Formula; Method; d_min(O–Rh), adsorbate O to surface Rh [Å]; r(C–C) within the adsorbate [Å]; Intra-adsorbate C–O bond length [Å]
CH3CH(CH3)OH/Rh(111); rev-vdW-DF2; 2.24; 1.51; 1.47